Compound & Symmetry & System & Theory & Result \\
\hline
CsUCuSe3 & #63 & ε_biax = +1.5% in the (100) plane & SevenNet-l3i5 (machine-learned potential) & strain energy per atom 2.305 meV atom⁻¹; avg. in-plane stress (+ = tension) 0.796 GPa \\
TaMnRh6 & P4/mmm & - & DFT (PBEsol) & calculated band gap 0.00 eV \\